[r²SCAN on r²SCAN+rVV10 geometries] β-Si3N4(0001) slab terminated by 6.0 NH2 and 6.0 NH per square nanometer of surface, surface N atom (bonded to 2 Si, and to Al of the adsorbate; 1.4 Å below the adsorbate-free surface's top heavy atom) beside the adsorbed product of the step N-H* + AlMe2(OiPr) → N-AlMe(OiPr)* + CH4, coverage 0.67 per nm² (remark: the product may have lower forms): Bader charge of N (ground state) = -2.32 e, Bader charge of N (with the core hole, counting its charge) = -1.72 e